{"compound": "SnZn3", "space_group": "Pm-3m", "method": "OFR2", "remark": "doubtful", "mean carrier speed at the Fermi energy [10⁵ m/s]": 13.28}
{"compound": "B2 IrAl", "space_group": "Pm-3m", "system": "-0.75% biaxial strain in the (111) plane", "method": "DFT (LDA)", "remark": "doubtful", "mean carrier speed at the Fermi energy [10⁵ m/s]": 4.358}
{"compound": "ZnNiN", "space_group": "P4/mmm", "system": "on the lattice of MgNiN", "method": "WC", "mean carrier speed at the Fermi energy [10⁵ m/s]": 2.753, "largest atomic spin magnetic moment [μB]": 0.000}
{"compound": "intermetallic WCo2Ni", "space_group": "#123", "system": "+2.4% uniaxial strain along [001]", "method": "DFT-HSE06", "mean carrier speed at the Fermi energy [10⁵ m/s]": 4.245}
{"compound": "intermetallic Au2CuIn", "space_group": "#123", "system": "on the lattice of Ni2CuIn", "method": "MGGAC", "remark": "doubtful", "mean carrier speed at the Fermi energy [10⁵ m/s]": 13.43}
{"compound": "MgSe2", "space_group": "P-3m1", "method": "LDA (VWN)", "mean carrier speed at the Fermi energy [10⁵ m/s]": 4.004}
{"compound": "rock-salt LaS", "space_group": "#225", "method": "r2SCAN+rVV10", "remark": "doubtful", "mean carrier speed at the Fermi energy [10⁵ m/s]": 7.308}
{"compound": "B2 CoSi", "system": "-0.8% uniaxial strain along [001]", "method": "DFT-r2SCAN", "mean carrier speed at the Fermi energy [10⁵ m/s]": 2.533, "spin polarization near the Fermi level [%]": -65.81, "largest atomic spin magnetic moment [μB]": 0.938, "elastic strain energy [meV/atom]": 0.619, "σ (uniaxial, tension positive) [GPa]": -1.941}
{"compound": "intermetallic CoNiAl2", "space_group": "#225", "method": "GAM", "remark": "doubtful", "mean carrier speed at the Fermi energy [10⁵ m/s]": 4.333}
{"compound": "intermetallic LuBi", "space_group": "#221", "method": "DFT (LDA)", "remark": "doubtful", "mean carrier speed at the Fermi energy [10⁵ m/s]": 4.436}
{"compound": "intermetallic PuNi3", "space_group": "#221", "method": "DFT-r2SCAN", "mean carrier speed at the Fermi energy [10⁵ m/s]": 1.020}
{"compound": "CdSc2Zr", "space_group": "P4/mmm", "method": "rSCAN", "remark": "doubtful", "mean carrier speed at the Fermi energy [10⁵ m/s]": 2.501}